{"formula": "rhombohedral Sb", "sg": "R-3m", "xc": "r2SCAN+rVV10", "ΔHf [eV atom⁻¹]": 0.00, "measured": "Sb (amorphous, IV, explosive): formation enthalpy 2.54 kcal/mol, or 0.11 eV/atom (298 K, relative to crystalline Sb III)"}
{"formula": "1L-PtSSe/1L-lead iodide", "xc": "HSE06 with r2SCAN's spin-orbit shift", "computed energy gap of PbI₂ [eV]": 2.54, "computed energy gap of PtSSe [eV]": 2.11}
{"formula": "Im-3m Na(100) on Pm-3m PrMg(100), fit 2", "xc": "r2SCAN+rVV10", "interfacial work of separation [J m⁻²]": 0.774, "shortest interatomic distance across the interface [angstrom]": 3.27, "work function difference (Na minus PrMg) [eV]": -0.838}
{"formula": "1L-platinum diselenide/1L-zirconium disulfide", "xc": "r2SCAN+rVV10 with HSE06 band edges", "conduction band lineup (PtSe₂ measured from ZrS₂) [eV]": 0.821}